Calculated properties

interstitial N at the (211) twin boundary in θ-CuAl2, area per solute atom of 0.74 nm² by DFT-r2SCAN (remark: not checked against measurements) -> segregation energy from an interstitial site in bulk CuAl2 (negative if bound) (most stable site) -0.22 eV
interstitial C at the coincidence interface of Al-terminated θ-CuAl2(001) with two sheets of graphene, one solute per 1.08 nm² of interface, 3:20 surface-cell match, rotation angle 15°, graphene under 3.5% and -0.4% in-plane strain by rev-vdW-DF2 (remark: not checked against measurements; an idealized interface, with no sites tried inside the graphene) -> segregation energy from an interstitial site in bulk CuAl2 (negative if bound) (most stable site) 0.17 eV
interstitial N at the coincidence interface of Al-terminated θ-CuAl2(001) with TiN(001), areal solute density 1/0.72 nm⁻², commensurate 1:4 surface cells, θ = 0°, ε(TiN) = 0.3%, 0.3% by RPBE (remark: not checked against measurements; an idealized interface, with no sites tried inside the TiN) -> segregation energy from an interstitial site in bulk CuAl2 (negative if bound) (most stable site) 0.00 eV